[ωB97M-V on a saddle from the learned potential OrbMol-v2] the gas-phase oxidative addition Rh(MeCp) + SiHCl3 → RhH(SiCl3)(MeCp) (remark: not checked against measurements; DFT didn't confirm this saddle): relative electronic energy of the TS of elementary step 2 of 2, triplet path, referenced to infinitely separated reactants = -132.3 kJ/mol
[PBE0-D3(BJ) on a saddle from the learned potential OrbMol-v2] formation of CoH(OH)Cl2 from CoCl2 and H2O by gas-phase oxidative addition (remark: not checked against measurements; DFT didn't confirm this saddle): transition-state electronic energy relative to the separated reactants (quartet path) = 227.4 kJ/mol
[ωB97M-V on a saddle from the learned potential OrbMol-v2] exchange reaction Co(CH2CHCH2)(CO)3(g) + BCl3(g) → CoCl(CO)3(g) + BCl2CH2CHCH2(g) (remark: not checked against measurements; DFT didn't confirm this saddle): transition-state electronic energy relative to the separated reactants, triplet path = 82.7 kJ/mol
[r2SCAN-D4 on a saddle from the learned potential OrbMol-v2] the gas-phase ligand exchange WO2Cl2 + Al(C2H5)3 → WO2(C2H5)Cl + Al(C2H5)2Cl (remark: not checked against measurements; DFT didn't confirm this saddle): electronic energy change from the separated reactants to the transition structure on the singlet potential energy surface = -63.1 kJ/mol
[PBE0-D3(BJ) on a saddle from the learned potential OrbMol-v2] the gas-phase insertion VCl4 + SiCl2 → V(SiCl3)Cl3 (remark: not checked against measurements; DFT didn't confirm this saddle): electronic energy of the doublet transition state relative to the separated reactants = -23.9 kJ/mol
[PBE0-D3(BJ) on a saddle from the learned potential OrbMol-v2] gas-phase oxidative addition Rh(MeCp) + CH4 → RhH(MeCp)(CH3) (remark: not checked against measurements; DFT didn't confirm this saddle): relative electronic energy of the TS of elementary step 1 of 2, triplet path, referenced to infinitely separated reactants = 247.2 kJ/mol
[PBE0-D3(BJ) on a saddle from the learned potential OrbMol-v2] the gas-phase oxidative addition MoCp2 + N2H4 → Mo(NH2)2Cp2 (remark: not checked against measurements; DFT didn't confirm this saddle): electronic energy change from the separated reactants to the transition structure on the singlet potential energy surface = 164.9 kJ/mol, transition-state electronic energy relative to the separated reactants, triplet path = 195.6 kJ/mol
[r2SCAN-D4 on a saddle from the learned potential OrbMol-v2] gas-phase reaction Ir(CH3O)F5 + CH3OH → Ir(CH3O)2F4 + HF (remark: not checked against measurements; DFT didn't confirm this saddle; strong spin-orbit coupling is left out): transition-state electronic energy relative to the separated reactants (quartet path, step 1 of 2) = -26.9 kJ/mol
[ωB97M-V on a saddle from the learned potential OrbMol-v2] Cu(acac) + HCl → CuH(acac)Cl (oxidative addition, gas phase), acac: acetylacetonate (remark: not checked against measurements; DFT didn't confirm this saddle): transition-state electronic energy relative to the separated reactants, triplet path = 197.0 kJ/mol
[ωB97M-V on a saddle from the learned potential OrbMol-v2] exchange reaction PtF6(g) + In(CH3)3(g) → Pt(CH3)F5(g) + In(CH3)2F(g) (remark: not checked against measurements; DFT didn't confirm this saddle; strong spin-orbit coupling is left out): relative electronic energy of the TS of elementary step 1 of 2, triplet path, referenced to infinitely separated reactants = -337.3 kJ/mol
[r2SCAN-D4 on a saddle from the learned potential OrbMol-v2] gas-phase reaction HfCpCl3 + Si(OH)3(Si(OH)3) → Hf(Si(OH)3)Cl3 + Si(OH)3(cyclo[CHCHCHCHCH]), second reactant: a molecular model of an oxygen vacancy, which is an Si-Si bond; surface modeled: silica (remark: not checked against measurements; DFT didn't confirm this saddle): ΔEel(separated reactants → TS) for step 1 of 2 on the singlet potential energy surface = 138.0 kJ/mol, ΔEel(separated reactants → TS) for step 2 of 2 on the singlet potential energy surface = 138.1 kJ/mol
[PBE0-D3(BJ) on a saddle from the learned potential OrbMol-v2] gas-phase reaction RhH(CO)4 + CH3SH → Rh(CH3S)(CO)4 + H2 (remark: not checked against measurements; DFT didn't confirm this saddle): electronic energy change from the separated reactants to the transition structure on the singlet potential energy surface = 273.9 kJ/mol
[r2SCAN-D4 on a saddle from the learned potential OrbMol-v2] formation of IrH(CH2CHCH2)(SiHCl2)(CO)3 from Ir(CH2CHCH2)(CO)3 and SiH2Cl2 by gas-phase oxidative addition (remark: not checked against measurements; DFT didn't confirm this saddle): electronic energy change from the separated reactants to the transition structure on the singlet potential energy surface = 33.4 kJ/mol
[r2SCAN-D4 on a saddle from the learned potential OrbMol-v2] gas-phase oxidative addition NbHCp2 + CH3OH → NbH2(CH3O)Cp2 (remark: not checked against measurements; DFT didn't confirm this saddle): transition-state electronic energy relative to the separated reactants, triplet path = 189.3 kJ/mol